First-principles data

Compound, System, Theory, Remark, ΔEr for forming the adsorbed products from the non-interacting reactants [eV], ΔEr for non-interacting reactants going to non-interacting products [eV]
non-crystalline Si3N4 with 4.3 surface NH2 and 4.3 surface NH per square nanometer, "reaction [C6H4N3]* + Hf(NMe2)4 → NMe2* + [C6H4N3]Hf(NMe2)3 (Hf(NMe2)4 = tetrakis(dimethylamido)hafnium) at a full inhibitor layer of benzotriazole (bound by benzotriazole + NH2* → C6H4N3* + NH3; 3.4 per nm²), less one molecule per cell,, surface cell area 1.16 nm²", optB88-vdW//r2SCAN+rVV10, not checked against measurements; its edge-sharing tetrahedra may be unusually reactive; one patch of a glass that a learned potential made; the slab has a lower form, -1.86, -0.66